Computed values

Task: estimate the RPBE result for vacancy-mediated Re diffusion on the Co sublattice in hcp cobalt metal (path: the lowest for long-range travel) (remark: a rival form or path lies close; this method missed its lab check).
Answer: migration barrier at a hydrostatic volume change of -1.5% 0.867 eV, migration barrier at a hydrostatic volume change of +1.5% 0.786 eV, migration barrier at -2% biaxial strain in the (001) plane 0.879 eV, migration barrier at +2% biaxial strain in the (001) plane 0.753 eV, migration barrier at -1% strain under uniaxial stress along [100] in the most favourable orientation 0.788 eV and migration barrier at +1% strain under uniaxial stress along [100] in the most favourable orientation 0.792 eV

Task: estimate the r2SCAN result for Be hopping between interstitial positions in zinc-blende indium monophosphide (path: the lowest for long-range travel, charge +2) (remark: a rival form or path lies close; this method missed its lab check).
Answer: migration barrier at a hydrostatic volume change of -1.5% 1.046 eV, migration barrier at a hydrostatic volume change of +1.5% 1.068 eV, migration barrier at -2% biaxial strain in the (001) plane in the most favourable orientation 1.023 eV, migration barrier at +2% biaxial strain in the (001) plane in the most favourable orientation 1.055 eV, migration barrier at -1% strain under uniaxial stress along [110] in the most favourable orientation 1.038 eV and migration barrier at +1% strain under uniaxial stress along [110] in the most favourable orientation 1.048 eV

Q: What does PBEsol give for vacancy-mediated vanadium diffusion on the Ag sublattice in fcc metallic silver (path: the lowest for long-range travel) (remark: a rival form or path lies close; this method missed its lab check)?
A: The migration barrier at a hydrostatic volume change of -1.5% is 0.915 eV, the migration barrier at a hydrostatic volume change of +1.5% is 0.859 eV, the migration barrier at -2% biaxial strain in the (111) plane in the most favourable orientation is 0.918 eV, the migration barrier at +2% biaxial strain in the (111) plane in the most favourable orientation is 0.815 eV, the migration barrier at -1% strain under uniaxial stress along [100] in the most favourable orientation is 0.859 eV and the migration barrier at +1% strain under uniaxial stress along [100] in the most favourable orientation is 0.825 eV.

Q: What does r2SCAN give for Ni hopping between interstitial positions in zircon-type ZrSiO$_{4}$ (path: the lowest for long-range travel along one line, charge +2) (remark: the supercell may bias an open shell's anisotropy; a doubtful electronic state; not checked against measurements)?
A: The migration barrier at a hydrostatic volume change of -1.5% is 0.827 eV, the migration barrier at a hydrostatic volume change of +1.5% is 0.722 eV, the migration barrier at -2% biaxial strain in the (001) plane is 0.952 eV, the migration barrier at +2% biaxial strain in the (001) plane is 0.585 eV, the migration barrier at -1% strain under uniaxial stress along [100] in the most favourable orientation is 0.860 eV and the migration barrier at +1% strain under uniaxial stress along [100] in the most favourable orientation is 0.772 eV.

Task: estimate the r2SCAN result for C migration by the vacancy mechanism in cubic Y2O3 [Ia-3] (path: the lowest for long-range travel, on O's site, paired with a vacancy of O, charge -2) (remark: a rival form or path lies close; a doubtful electronic state; not checked against measurements).
Answer: migration barrier at a hydrostatic volume change of -1.5% 2.350 eV, migration barrier at a hydrostatic volume change of +1.5% 2.193 eV, migration barrier at -2% biaxial strain in the (001) plane in the most favourable orientation 2.238 eV, migration barrier at +2% biaxial strain in the (001) plane in the most favourable orientation 2.016 eV, migration barrier at -1% strain under uniaxial stress along [110] in the most favourable orientation 2.248 eV and migration barrier at +1% strain under uniaxial stress along [110] in the most favourable orientation 2.203 eV

Q: What does PBEsol give for vacancy-mediated W diffusion on the Ta sublattice in theta-tantalum(III) nitride (path: the lowest for long-range travel along one line) (remark: a rival form or path lies close; not checked against measurements)?
A: The migration barrier at a hydrostatic volume change of -1.5% is 3.949 eV, the migration barrier at a hydrostatic volume change of +1.5% is 3.740 eV, the migration barrier at -2% biaxial strain in the (001) plane is 3.985 eV, the migration barrier at +2% biaxial strain in the (001) plane is 3.595 eV, the migration barrier at -1% strain under uniaxial stress along [100] in the most favourable orientation is 3.761 eV and the migration barrier at +1% strain under uniaxial stress along [100] in the most favourable orientation is 3.747 eV.

Q: What does r2SCAN give for Pt hopping between interstitial positions in diamond (carbon) (path: the lowest for long-range travel, charge 0) (remark: a rival form or path lies close; this method missed its lab check)?
A: The migration barrier at a hydrostatic volume change of -1.5% is 4.777 eV, the migration barrier at a hydrostatic volume change of +1.5% is 4.676 eV, the migration barrier at -2% biaxial strain in the (001) plane in the most favourable orientation is 4.717 eV, the migration barrier at +2% biaxial strain in the (001) plane in the most favourable orientation is 4.697 eV, the migration barrier at -1% strain under uniaxial stress along [110] in the most favourable orientation is 4.655 eV and the migration barrier at +1% strain under uniaxial stress along [110] in the most favourable orientation is 4.752 eV.